Within B1WC, Tl<sub>2</sub>In<sub>3</sub>P<sub>3</sub>S<sub>3</sub> (space group Pm, No. 6) (remark: doubtful: it includes the strain energy of another functional's geometry) is found to have a mixing enthalpy with respect to Pmm2 In<sub>5</sub>P<sub>3</sub>S<sub>3</sub> and Pmm2 Tl<sub>5</sub>P<sub>3</sub>S<sub>3</sub> of 4.676 meV/atom.